Computed values

GGA-PBEsol predicts that orthorhombic scandium orthoniobate [Cmmm, #65] has a lattice parameter along the a axis of 6.647 Å, a unit-cell edge length b of 6.833 Å, a c-axis length of 3.110 Å, a calculated density of 4.745 g/cc, an average nearest-neighbor distance of 1.992 Å and a shortest O nearest-neighbour distance of 1.950 Å. SevenNet-0 (machine-learned potential) gives monoclinic MgSiAsP [C2, #5] (I212121 order) an atomic volume of 23 Å3/atom. LDA gives cubic vanadium trifluoride [Pm-3m, #221] (spins up-down-up-down) an average DOS within approximately ±0.4 eV of the Fermi level of 0.722 states/eV per atom, a maximum atom-resolved spin moment of 1.367 μ_B and a ΔE vs. the state converged from a ferromagnetic initial guess of 19.46 meV per V atom. GGA-PBEsol gives Pb9SnBi2 [P4/mmm] a calculated density of 11.16 g/cc, an average nearest-neighbor distance of 3.415 Å, a lattice parameter along the a axis of 4.829 Å, a c-axis length of 15.32 Å and an average distance from the Pb site to its 12 nearest neighbors of 3.481 Å. rVV10 predicts that monoclinic C6H2Cl2O4 [P21/c, #14] has a ΔE_f of -0.6 eV atom⁻¹. HISS gives tetragonal La3Mn2N3P2 [I4/mmm, #139] a total magnetic moment per atom of 0.4 Bohr magnetons per atom. r²SCAN predicts that orthorhombic La4AsSe2S [Fmmm, #69] has an atomic volume of 28 Å3/atom. HSE06 predicts that ZrAuCuIn [F-43m] (remark: doubtful) has a Fermi velocity averaged over the Fermi surface of 7.737 10⁵ m/s.